Formula; Symmetry; System; Method; Result; lab value
In₃GaAlN₅; #160; -; GGA-PBE; "lattice constant a 3.405 Å; lattice constant c 42.12 Å"; -
Cs₂PdF₆; #225; -; GGA-PBEsol; lattice constant a 8.952 Å; a = 9 Å (cubic, X-ray powder diffraction)
WMoS₂Te₂; #187; Cl_S defect, 1/8 substitution; rev-vdW-DF2; "lattice constant a 3.367 Å; lattice constant c 13.17 Å; mean distance from the doped site to its 3 nearest neighbours 2.553 Å; change in volume per atom 1.129 %"; -
α-quartz SiO₂; -; -; GGA-PBEsol; "lattice constant a 4.958 Å; lattice constant c 5.453 Å; density 2.578 g/cm³; mean distance to the nearest neighbour 1.621 Å; mean distance from Si to its 4 nearest neighbours 1.623 Å"; a = 4.9, c = 5.397 Å (α-quartz, single crystal), density = 2.65 g/cm³ (α-quartz (low quartz))
WNbS₂Se₂; #156; P_S defect (next to 3 W), 1/8 substitution; PBE+D3(BJ); "lattice constant a 3.301 Å; lattice constant c 12.22 Å; mean distance from the doped site to its 3 nearest neighbours 2.421 Å; change in volume per atom -0.297 %"; -
MgZnO₂; #59; -2% biaxial strain in the (010) plane; GGA-PBEsol; "lattice constant a 2.948 Å; lattice constant b 4.322 Å; lattice constant c 5.867 Å"; -
TaWS₃Se; #156; Sb_Se defect, 1/4 substitution; r²SCAN+D3(BJ); "lattice constant a 3.291 Å; lattice constant c 12.51 Å; mean distance from the doped site to its 3 nearest neighbours 2.771 Å; change in volume per atom 1.366 %"; -
ScGa₂AlO₆; #146; Mg_Sc defect, 1/4 substitution; GGA-PBE; "lattice constant a 5.080 Å; lattice constant c 13.56 Å; mean distance from the doped site to its 6 nearest neighbours 2.111 Å; change in volume per atom -0.524 %"; -